rev-vdW-DF2 run on Ta(NH3)F2 adsorbed on the nitrogen-terminated (10-11) face of epsilon-phase TaN finished: Bader net charge Q_ads = 0.55 e, ΔΦ (after minus before adsorption) at one adsorbate per 1.12 nm² = -0.25 eV, highest harmonic wavenumber of the adsorbate = 3412 1/cm
RPBE run on the asymmetric 21.8° grain boundary (1 -5 3)/(1 -17 5) (Σ21) in CsCl-type IrAl (remark: not checked against measurements) finished: EGB = 1.39 J m-2